bixbyite In$_{2}$O$_{3}$, $\mathrm{Au_{In}}$ center, charge +1, spin 1/2, on the In site with 6 O at a mean 2.18 Å, about Ci symmetry, nucleus: In with 6 O at 2.12 to 2.27 Å, 3.38 Å from the atom with the most spin, mean of 2 alike by r2SCAN on HSE06 geometries (remark: this charge is never the stable one; the sign means little, as η is near 1) → quadrupolar coupling constant C$_{Q}$ of ¹¹⁵In 80.1 MHz
indium gallium zinc oxide (InGaZnO$_{4}$) (space group P2/m), $\mathrm{N_{i}}$ center, Ga and Zn ordered in rows, charge 0, spin 1/2, about Cs symmetry, nucleus: In with 6 O at 2.11 to 2.26 Å, 2.93 Å from the atom with the most spin, mean of 2 alike by DD-PBE0 on HSE06 geometries → quadrupolar coupling constant C$_{Q}$ of ¹¹⁵In 192 MHz, spin-up minus spin-down electron count in the atom's Voronoi cell 0.009 electrons